crystal, symmetry, case, method, result
CoNiCu5, C2/c, -, EAM (force field), volume 11.6 Å^3/atom
HfZrBi (100), I4mm, 11.2 Å film, r²SCAN+SOC, E_surf 1.56 J/m2